Calculated properties

| compound | system | theory | remark | ⁶⁷Zn quadrupole coupling C_Q (eQV_zz/h) [MHz] |
|---|---|---|---|---|
| amorphous InGaZnO4 of low density (4.75 g/cm³) | Zn atom (bonded to 4 O; 2.66 Å from the defect) at interstitial H (charge -1; as H on metal; nearest metals Ga at 1.6 Å, In at 2.3 Å, Zn at 2.7 Å, Ga at 3.0 Å and Ga at 3.0 Å) | LAK on r2SCAN geometries | such values missed their lab check; a learned potential made the glass; usually not the lowest form at this charge; includes a lasting rearrangement of the glass | -15.1 |